Simulation summary

Calculations on Ag (Fm-3m) (in tension along [111], other stresses relaxed) with r2SCAN meta-GGA (remark: past the first instability in r2SCAN) yield a length of the most stretched Ag–Ag bond at 22.5% tensile strain of 3.325 Å, a length of the most stretched Ag–Ag bond at 23.8% tensile strain of 3.350 Å and a length of the most stretched Ag–Ag bond at 25% tensile strain of 3.376 Å.